Compound; Space group; Case; Method; Remark; Result
zinc-blende ZnSe; F-43m; vacancy of Zn next to a vacancy of Zn, charge -2, atom: Se with 1 Se at 2.44 Å and 2 Zn at 2.49 Å, 1.9 Å from the defect; r2SCAN ΔSCF; such values missed their lab check, which had only other elements; initial-state component of the selenium 3d XPS chemical shift, referenced to the defect-free host 0.02 eV
Si; -; interstitial nickel atom next to a substitutional selenium dopant, charge 0, atom: Se with 4 Si at 2.48 to 2.65 Å, part of the defect; r2SCAN ΔSCF; "such values missed their lab check, which had only other elements; one k-point can split like atoms by about 0.3 eV"; initial-state term of ΔEB(Se 3d) (reference: Se on the Si site, defect charge 0) -0.09 eV